Simulation summary

[LDA] PdGa2 (Fm-3m, no. 225): net spin moment = 0.00 μB per atom
[r2SCAN] CoTi4N3 (P63/mmc, no. 194) (remark: the magnetic order is undecided): maximum on-site magnetic moment = 1.40 Bohr magnetons, J_s = 0.00 T, Fermi-level spin polarization magnitude = 0.00 %, energy change from FM to the most stable non-FM ordering = -4 meV per magnetic atom
[perturbation theory (r²SCAN)] CuAu2TaTe4 (P-42c, no. 112): ion-clamped dielectric constant passed to AMSET = 9.0
[r²SCAN+U] Na2AgCu3O6 (C2/m, no. 12): formation energy per atom = -0.92 eV per atom